DFT results

ωB97X-D3(BJ) gives the gas-phase formation of MoH(O)₂F and SiH₃SiH₂F from MoO₂F₂ and Si₂H₆ via ligand exchange a distance between the newly bonded Mo and H atoms in the first product of 1.70 Å, a Mo-H Mayer BO (bond formed, product 1) of 0.93, a q_Mo (Hirshfeld, product 1) of 0.97 e, a d(Si–F) of the new bond in the second product of 1.61 Å, a Mayer bond order of the new Si-F bond in the second product of 1.06 and a partial atomic charge (Hirshfeld) of the reaction-center Si in product 2 of 0.33 e.
ωB97X-D3(BJ) predicts that gaseous MoH⁻ (quintet, anion of: molybdenum monohydride) (remark: a ground state's spin is unsure) has a distance between the molybdenum and hydrogen atoms of 1.769 Å.